Simulation summary

the reaction Mo(PF3)6(g) + 18 CH3CH(CH3)OH(g) → Mo(s) + 18 CH3C(CH3)O(g) + 6 PH3(g) + 18 HF(g)
functional: rev-vdW-DF2
remark: this method missed its lab check, putting depositions too far uphill
ΔG$_{rxn}$ (300 °C, each gas at 1 bar): -0.49 eV